Simulation summary

[HSE06 hybrid DFT] 4H-SiC in P6_3mc, no. 186, Cu-on-Si substitution (Cu_{Si}), 4H polytype, charge -1, spin 1, on the hexagonal site of Si, about C3v symmetry, nucleus: C with 3 Si at 1.82 Å and 1 Cu at 2.00 Å, 2.0 Å from the atom with the most spin (remark: not fully relaxed): smallest-magnitude principal value of the ¹³C hyperfine tensor = -2.86 MHz, principal ¹³C hyperfine coupling constant of intermediate magnitude = -2.86 MHz, principal ¹³C hyperfine coupling constant of largest magnitude = -4.02 MHz, part of the ¹³C hyperfine constant a_iso due to core-electron spin polarization = -1.72 MHz